crystal; system; theory; remark; NQCC C_Q for ¹⁷O [MHz]
non-crystalline InGaZnO4 formed by cooling at 270 kelvin per picosecond; "O atom (bonded to 3 In and 1 Ga; 2.61 Å from the defect) at interstitial H (charge +1; as a hydroxyl; nearest metals Ga at 2.4 Å, Zn at 2.6 Å, Ga at 2.6 Å, In at 2.7 Å and In at 2.7 Å)"; HSE06 on r2SCAN geometries; "such values missed their lab check; a learned potential made the glass"; -2.51